Formula & Symmetry & Case & Theory & Remark & Result & experiment \\
\hline
ordered As$_{2}$S$_{1.5}$Te$_{1.5}$ & - & 2D sheet, under an in-plane biaxial strain of +3% & WC & doubtful & electron affinity 5.40 eV & - \\
Hf3Mo2Se9Te & P3m1 & at 1 GPa & BEEF-vdW & - & volume 24.1 Å³ per atom & - \\
monoclinic Ni$_{2}$CoFeB$_{4}$ & Pm & ε_[100] = +1.5%, uniaxial & r²SCAN & - & lattice constant a 3.949 Å; lattice constant b 2.976 Å; lattice constant c 5.298 Å; density 7.346 g/cm³; mean distance to the nearest neighbour 1.950 Å; shortest distance from Co to its first shell of neighbours 2.100 Å & - \\
Ba3SrAu2O & C2/m & +0.5% uniaxial strain along [010] & r²SCAN & - & volume 32.1 Å³ per atom & - \\
tetragonal Ni$_{3}$Au$_{4}$Mo & I4/mmm & at 6 GPa & PBEsol & - & net magnetic moment 0.04 μB per atom & - \\
triclinic C$_{8}$H$_{6}$N$_{2}$O$_{2}$S$_{4}$ & P$\bar{1}$ & at 0.5 GPa & r²SCAN+D3(BJ) & - & mean electron effective mass 0.91 electron masses & - \\
Mg4IrPtAl2 & P-6m2 & +2% biaxial strain in the (0001) plane & HSE06 & - & density of states within about 0.2 eV of the Fermi level 0.366 states/eV per atom; mean in-plane stress, positive in tension 4.538 GPa & - \\
hexagonal Ti$_{5}$Ge$_{3}$O & P6$_{3}$/mcm & - & PBEsol & - & volume 13.9 Å³ per atom & - \\
trigonal SnInO$_{3}$ & P$\bar{3}$1m & under biaxial strain of -2.4% in the (0001) plane & r²SCAN+rVV10 & - & energy relative to the unstrained cell 12.14 meV/atom; mean in-plane stress, positive in tension -4.618 GPa & - \\
monoclinic Ni$_{3}$Cu$_{3}$Co$_{2}$ & Pm & - & PET-OMat-S (machine-learned potential) & - & lowest optical phonon at the zone centre (negative if imaginary) 137.3 cm⁻¹ & - \\
RbBr & R3m & - & HSE06 & - & calculated band gap 5.23 eV & RbBr (rock salt, Fm-3m): band gap 7.2 eV (mostly low-temperature values) \\
rhombohedral In$_{4}$Ir$_{2}$Mn & R$\bar{3}$m & - & PBEsol & not the ground state & transverse speed of sound in a polycrystal 1.798 km/s; elastic Debye temperature 228.8 K & - \\
trigonal SnCd$_{2}$S$_{3}$ & P$\bar{3}$m1 & - & revTPSS & doubtful: it includes the strain energy of another functional's geometry & formation energy -0.51 eV per atom & - \\
tetragonal KCsH$_{2}$I$_{4}$ & I422 & - & PET-MAD-S 1.6 (machine-learned potential) & - & lowest optical phonon at the zone centre (negative if imaginary) 22.65 cm⁻¹ & - \\
trigonal CaGe$_{2}$S$_{3}$ & P$\bar{3}$m1 & - & OFR2 & - & hole mass (harmonic mean over directions) 0.204 m_e & - \\
hexagonal Sn$_{2}$InFe$_{3}$ & P6/mmm & - & PBEsol & not the ground state & longitudinal speed of sound in a polycrystal 4.987 km/s; transverse speed of sound in a polycrystal 2.831 km/s; elastic Debye temperature 363.3 K & - \\
kotulskite (PdTe) & P63/mmc & - & PBEsol & - & density of states within about 0.2 eV of the Fermi level 0.494 states/eV per atom; mean Fermi velocity 6.050 10⁵ m/s & - \\
trigonal ZnSbP & P3m1 & - & PBEsol & - & bulk modulus 75 GPa & - \\
tetragonal Ag$_{4}$Au$_{3}$ & I4/mmm & - & PBEsol & - & volume 16.9 Å³ per atom & - \\
SbIr7 & Fm-3m & - & PBEsol & - & bulk modulus 335 GPa & - \\
trigonal Nb$_{3}$WC$_{2}$N$_{2}$ & P3m1 & - & HSE06 & - & formation energy -0.70 eV per atom & - \\
tetragonal AlB$_{4}$N$_{5}$ & I$\bar{4}$m2 & -1.5% (100) biaxial strain, out-of-plane dimension fixed & PBEsol & - & energy relative to the unstrained cell 8.892 meV/atom; mean in-plane stress, positive in tension -14.44 GPa & - \\
CaTiF6 & Fm-3m & - & WC & doubtful & mean electron effective mass 4.29 electron masses & - \\
orthorhombic Cr$_{2}$B & Fddd & ε_[100] = +3%, uniaxial & PET-MAD-S 1.6 (machine-learned potential) & - & energy relative to the unstrained cell 10.58 meV/atom; uniaxial stress, positive in tension 11.99 GPa & - \\